Simulation summary

Task: estimate the hybrid DFT (HSE06) result for substitutional Mn on the B site in c-BN (charge +1, spin 1/2, about D2d symmetry, nucleus: B with 4 N at 1.56 to 1.57 Å, 3.62 Å from the atom with the most spin, mean of 2 alike) (remark: in a test radical the isotropic part was over 25% off the all-electron value).
Answer: ¹¹B isotropic HFCC 0.35 MHz and axial part b of the boron-11 hyperfine tensor (where A∥ = a + 2b) 0.63 MHz

Task: estimate the HSE06 on r2SCAN geometries result for an In atom (bonded to 5 O; to 6 O without the defect; 2.46 Å from the defect) at an O vacancy with one H 3.6 Å away (charge -1; as H on metal; the missing O was bonded to 2 In, 1 Ga and 1 Zn; the metals nearest to the vacant site are Zn at 1.8 Å, In at 1.8 Å, Zn at 2.5 Å, In at 2.7 Å and In at 3.5 Å) in amorphous In-Ga-Zn oxide (In:Ga:Zn = 4:1:1) (remark: such values missed their lab check, which had only other elements; a learned potential made the glass; it may ionize in a larger cell; metals trap two of the electrons, and in HSE06 such forms are almost never as stable as charge +1).
Answer: QCC C_Q for In-115 320 MHz

Q: What does r2SCAN+rVV10 give for a gain peak (mostly the O-H stretch of hydrogen-bonded OH bonded to Si; the lower in wavenumber of 2 such) in the infrared difference spectrum (after less before, reacting groups only, field normal to the surface, 20 cm-1 line width) of the step O-SiMe3* + SiH2(NEt2)2 → O-SiH2(NEt2)* + SiMe3(NEt2) (earlier: SiMe3(NMe2) binds at O-H and loses NMe2 as HNMe2) on α-cristobalite SiO2(101) with 4.9 single silanols per nm² (1.6 nm² cell) (remark: not checked against measurements; the product may have lower forms)?
A: The IR intensity gained per cell (single-line equivalent at equal height) is 610 km/mol.

Task: estimate the rev-vdW-DF2 result for the reaction Al(CH3CH(CH2)CH3)(dmap)* → Al(CH3CH(CH2)CH3)* + dmap* on Al-terminated Ni2Al3(10-11) (dmap: 1-dimethylamino-2-propoxide) (remark: DFT didn't follow the whole path).
Answer: Al–O distance in the transition state, breaking bond 3.31 angstrom, imaginary frequency of the transition state (magnitude, rigid slab) 180 cm-1 and zero-point energy correction to the forward activation energy -0.04 eV

Task: estimate the PBEsol on r2SCAN+rVV10 geometries result for an unsupported (011) nanosheet comprising 8 cationic layers of orthorhombic Pca21-ZrO₂ (polar direction c, O → 2 Cl exchanges at a density of 1 per 38 Å² per surface, face signs follow the as-cut polarization) (remark: not checked against measurements; the film left that phase as it relaxed, and what it became depends on the search; the bare film is only metastable).
Answer: substitution energy per O replaced with 2 Cl, relative to the clean slab, with HCl as reactant and H₂O as by-product (negative if exothermic) -2.392 eV

Q: What does hybrid DFT (HSE06) give for F on N's site with added H near the interface of Si3N4 on the polar faces of GaN (in the GaN, 3.2 Å away from interface 1 with Si₃N₄, gallium face (0001)) (remark: one site in one model)?
A: The net spin magnetic moment in charge state +1 is 0.00 Bohr magnetons.

Task: estimate the r2SCAN+rVV10 result for the band of the Si-O stretch of O bonded to Ga and Si (mixed with the Ga-O stretch of O bonded to Ga and Si; 2 modes per cell) at the reacting site after the step O-H* + O-SiMe2(NMe2)* → (O)2SiMe2* + HNMe2 (earlier: SiMe2(NMe2)2 binds at O-H and loses NMe2 as HNMe2) on amorphous InGaZnO4 with 6.9 OH per nm² (1.2 nm² cell) (remark: one small patch, and a learned potential made the glass; the product may have lower forms).
Answer: d_avg of the bonds involved in the stretching mode 1.638 angstrom, bond-parallel Cartesian force constant k_∥ between the two bonded atoms 24.0 eV/Å² and participation of the named motion in the band 69 %

Task: estimate the r2SCAN+rVV10 result for O2 adsorbed on bare InAs(110) (coverage 0.64 per nm², intact) (remark: a bond of the surface opens).
Answer: d_min(O_ads-In_surf) 2.15 angstrom, d_min(O_ads-As_surf) 1.86 angstrom and maximum change in O–O bond length upon adsorption 0.295 angstrom

Task: estimate the RPBE at r2SCAN's lattice result for P on Si's site next to a vacancy of Hf in HfSiO4 (I41/amd) (charge -3, C2v symmetry, local vibrational mode: the 2nd highest of 2) (remark: its lab check passed, but had no case like this; may lie within the host's longitudinal optical band).
Answer: harmonic vibrational frequency 1146 cm-1

Task: estimate the r2SCAN ΔSCF result for In at a substitutional site complexed with N at a substitutional site in alpha-Ge (at the measured lattice, charge 0, atom: Ge with 1 N at 2.06 Å and 3 Ge at 2.48 to 2.52 Å, 2.1 Å from the defect) (remark: such values missed their lab check; one k-point can split like atoms by about 0.3 eV).
Answer: initial-state component of the germanium 2p XPS chemical shift, referenced to the defect-free host 0.54 eV

Task: estimate the ωB97M-V/C-PCM//B3LYP-D4 result for Si-C bond oxidation by H₂O₂(aq) (low-k organosilicate, cluster model Si(OH)₂F-CH₃) (stepwise oxidative pathway, 1 M etchant, 3 added explicit waters) (remark: this method missed its lab check; the change with temperature is unreliable; probably too high, as this functional overestimates saddles with a long O-O bond).
Answer: log10(k_Eyring/s⁻¹) per bond at 80 °C with 1 mol/L etchant -12.0

Q: What does LC-ωPBE-D3(BJ)/SMD//B3LYP-D4 with no outer waters give for the formation of [RuO(C₃H₂O₄)(H₂O)₃] from [Ru(OH)₄(H₂O)₂] and C₃H₄O₄ in aqueous solution with release of 2 H₂O (ligand, in any protonation state: malonate) (remark: not checked against measurements, and ωB97M-V/SMD's mean absolute error on binding constants is 9.3 log units)?
A: The log K value for the reaction at 25 °C is 10.8.

Q: What does DFT (r2SCAN) give for an ordered alloy formed by replacing 1 out of every 16 Mo atoms with S in Mo (Im3̄m) (neutral Mo₁₅S supercell, space group P4mm, uniaxial tension along [100], all other stress components relaxed) (remark: the cell distorts with no load, and only one orientation of that was followed)?
A: The spacing of the Mo-Mo neighbours stretched most by the load at 12.5% strain in tension is 3.798 angstrom, the spacing of the Mo-Mo neighbours stretched most by the load at 15% strain in tension is 3.936 angstrom, the spacing of the Mo-Mo neighbours stretched most by the load at 17.5% strain in tension is 4.060 angstrom and the spacing of the Mo-Mo neighbours stretched most by the load at 20% strain in tension is 4.159 angstrom.

Q: What does TASK on r2SCAN geometries give for 4H-SiC (P63mc) with In on 0.781% of the C sites (3.8×10²⁰ cm⁻³) (periodic array of neutral dopants, site beside 4 Si (hexagonal), at the undoped r2SCAN lattice, site symmetry 3m, no spin-orbit coupling) (remark: not checked against measurements; another form is close in energy, and other methods may prefer it)?
A: The calculated mean energy of the second-lowest minority-spin impurity band in the gap above the valence band edge is 1.78 eV, the calculated bottom of the second-lowest minority-spin impurity band in the gap above the valence band edge is 1.59 eV, the calculated upper band edge of the second-lowest minority-spin defect band in the gap, relative to the valence band top is 2.01 eV, the electron occupancy of the next-to-lowest minority-spin impurity band in the gap is 50 %, the percentage of the second-lowest minority-spin in-gap impurity band on In is 33 % and the share of the second-lowest minority-spin intragap impurity band carried by the host atoms adjacent to the In dopant is 26 %.

Task: estimate the B2GP-PLYP-D3(BJ)//ωB97X-D3(BJ) result for the gas-phase ion-pair formation e⁻ + NiH(iPr-amd) → NiH⁻ + iPr-amd⁺ (rearranged) + e⁻ (iPr-amd: N,N'-diisopropylacetamidinato) (remark: not checked against measurements; a ground state's spin is unsure).
Answer: thermodynamic threshold energy at 0 K 8.56 eV

Q: What does DFT (r2SCAN) give for the N interstitial complexed with a missing Al atom in Pd₂Al₃ (P3̄m1) (Al vacancy at Wyckoff 1a) (remark: only metastable, as the same atoms are lower as a pair)?
A: The relaxation volume in a 180-site supercell is 4.3 Å^3, the shortest defect–Al distance is 1.83 angstrom, the separation between the N defect and the vacancy center is 2.46 angstrom and the Bader charge on the N point-defect atom is -2.16 e.

Q: What does RPBE at r2SCAN's lattice give for substitutional Ge on the Ga site complexed with the F interstitial in wurtzite GaN (P6₃mc) (defect charge 0, Cs point symmetry) (remark: further local modes may be missing)?
A: The length of the defect's F-Ge bond is 1.968 angstrom.

Task: estimate the HSE06 ΔSCF result for a Si atom (bonded to 3 Si at 2.39 to 2.44 Å; 0.0 Å from the defect's centre; 0.2 Å into the Si from the Si/SiO2 interface at the channel's upper face) at a Si dangling bond (backed by three Si) (charge -1; 0.2 Å into the Si from the Si/SiO2 interface at the channel's upper face) in a stack of (001) silicon with Hf₀.₅Zr₀.₅O₂ over an interlayer of SiO₂ (remark: atoms' shifts narrowly missed their lab check; one small model of the interface; the frozen core made Si's shifts 12% too large in test molecules).
Answer: Si 2p core-level shift (CLS) referenced to the same atom in the defect-free cell -1.50 eV

Task: estimate the r2SCAN+rVV10 result for Y-doped polar orthorhombic HfO₂ (Pca2₁) with Y on 12.5% of cation sites and charge-compensating vacancies on 3.12% of O sites ((001) thin film, +2% epitaxial strain, one Hf₂₈Y₄O₆₂ SQS supercell, lowest unconstrained path found for ferroelectric switching of 32 f.u.) (remark: not checked against measurements).
Answer: barrier height for polarization switching 36.1 meV per formula unit

Task: estimate the r2SCAN with HSE06 band edges result for the Ag interstitial in fluorite CaF₂ (at the chemical-potential limit giving the lowest formation energy, Δμ(Ag) = 0 eV (elemental reference)) (remark: a lower state may be missing; not checked against measurements).
Answer: formation energy at the VBM for charge state +1 -1.64 eV, formation energy at the VBM for charge state 0 5.79 eV and defect formation energy with E_F halfway between the VBM and CBM 3.08 eV

Task: estimate the B3LYP-D4/C-PCM result for the second saddle point along the reaction coordinate for Ti–O cleavage by HF₂⁻ in water (TiO₂ modeled as a Ti(OH)F₂-OTi(OH)₃ cluster) (3 further explicit waters, etchant at 1 mol/L, a path on which the metal first binds the new group; at this point: Ti-F forms).
Answer: Ti–O distance to the leaving group 1.853 angstrom, imaginary frequency magnitude 87 cm-1, d(Ti–F) of the forming bond 3.129 angstrom and entering group–reaction centre–leaving group angle 72 °

Q: What does DD-PBE0 on HSE06 geometries give for W on Hf's site next to a vacancy of Hf in HfZrO4 (Pc) (polar orthorhombic phase, Hf and Zr in alternate (001) planes, charge -3, spin 1/2, about C1 symmetry, nucleus: Zr with 7 O at 1.94 to 2.46 Å, 3.87 Å from the atom with the most spin)?
A: The Voronoi spin population of the atom is 0.003 electrons.

Q: What does r2SCAN+rVV10 give for ZrO₂ in the tetragonal P42/nmc phase with 6.25% strontium and 6.25% tungsten substitution on the cation sublattice (no applied stress, one SQS realization with cell contents Zr₂₈Sr₂W₂O₆₄)?
A: The average Bader charge of Sr is 1.60 e, the average Bader charge of Zr is 2.69 e, the average Bader charge of W is 3.11 e and the average Bader charge of O is -1.32 e.

Q: What does r2SCAN-D4/SMD//B3LYP-D4 give for the aqueous cleavage of the Y-O bond of Y(OH)F(H2O)-OY(OH)2(H2O) (a cluster model of Y2O3) by H2O2 (keeping its O-O bond) (3 further explicit waters, etchant at 1 mol/L, a path on which the metal first binds the new group) (remark: this method missed its lab check; includes the metal's uptake of water; the metal may hold too few waters; forms with a further bridge, which can be much lower, were left out)?
A: The relative Gibbs energy of the pre-reactive complex (25 °C, separated reactants as zero) is -91.2 kJ/mol, the ΔG_TS1 referenced to the separate reactants (Y–O bond making and H transfer, T = 25 °C) is -74.9 kJ/mol, the Gibbs free energy change from the separated reactants to the bond-intact intermediate bearing a new non-water ligand on the metal center at 25 °C is -110.2 kJ/mol, the free energy of the second transition state (Y–O bond breaking) relative to the isolated reactants at 25 °C is -76.7 kJ/mol and the relative free energy of the product complex (PC) at 25 °C, with the sum of the isolated reactants set to zero is -91.5 kJ/mol.